DFT results

Calculations on Rb3Au3Sb2 in R-3m with HSE06 with spin-orbit coupling yield a minimum direct gap minus fundamental gap from HSE06 with spin-orbit coupling of 0.11 eV and a HSE06 band gap reduction due to spin-orbit coupling of 0.07 eV.

Calculations on CdRbAs in #187 with HSE06 with spin-orbit coupling yield a minimum direct gap minus fundamental gap from HSE06 with spin-orbit coupling of 0.11 eV and a HSE06 band gap reduction due to spin-orbit coupling of 0.11 eV.

With HSE06 with spin-orbit coupling, we obtain for Mg3LuTlS5 in #11 a minimum direct gap minus fundamental gap from HSE06 with spin-orbit coupling of 0.00 eV and a HSE06 band gap reduction due to spin-orbit coupling of 0.14 eV.

With HSE06 with spin-orbit coupling, we obtain for Ge2As2Te5 in #164 a minimum direct gap minus fundamental gap from HSE06 with spin-orbit coupling of 0.05 eV and a HSE06 band gap reduction due to spin-orbit coupling of 0.10 eV.

Calculations on Pb2ZrSnO6 in R3m with HSE06 with spin-orbit coupling yield a minimum direct gap minus fundamental gap from HSE06 with spin-orbit coupling of 0.00 eV and a HSE06 band gap reduction due to spin-orbit coupling of 0.26 eV.

Calculations on SnInZnN3 in #21 with HSE06 with spin-orbit coupling yield a minimum direct gap minus fundamental gap from HSE06 with spin-orbit coupling of 0.00 eV and a HSE06 band gap reduction due to spin-orbit coupling of 0.00 eV.

With HSE06 with spin-orbit coupling, we obtain for ThLaTe2Cl3 in #63 a minimum direct gap minus fundamental gap from HSE06 with spin-orbit coupling of 0.00 eV and a HSE06 band gap reduction due to spin-orbit coupling of 0.33 eV.

With HSE06 with spin-orbit coupling, we obtain for AgKCsSb in #40 a minimum direct gap minus fundamental gap from HSE06 with spin-orbit coupling of 0.09 eV and a HSE06 band gap reduction due to spin-orbit coupling of 0.06 eV.